First-principles data

r2SCAN+rVV10 run on a free-standing (111) film of 5 cation layers cut from non-polar orthorhombic (Pbcn) HfO2, indexed on a 4.9 × 5.7 × 5.2 Å cell, at +3% biaxial strain, bare (remark: not checked against measurements) finished: surface energy (mean of both faces, relative to the equally strained crystal) = 1.67 J/m2, energy relative to the bulk monoclinic (P21/c) phase without strain = 723.2 meV per cation, energy of the equally strained crystal that it was cut from relative to the bulk monoclinic (P21/c) phase without strain = 190.2 meV per cation, magnitude of the difference between its faces' vacuum levels = 0.00 eV
r2SCAN on r2SCAN+rVV10 geometries run on freestanding (111)-oriented ZrO₂ thin film 10 cation layers thick, cut from the ferroelectric orthorhombic Pca2_1 phase, polar axis: c, cell area: 46 Å², adsorbed H₂O: 4 per face, H⁺ moved from positive to negative face: 1 (remark: not checked against measurements) finished: surface energy (mean of both faces, relative to the crystal and free H2O at 0 K) = -0.34 J/m2, energy relative to the bulk monoclinic (P21/c) phase and free H2O at 0 K = 1.7 meV per cation, energy of the crystal that it was cut from relative to the bulk monoclinic (P21/c) phase = 50.0 meV per cation, energy change from the bare film (per cell, taking up H2O, negative if favorable) = -10.432 eV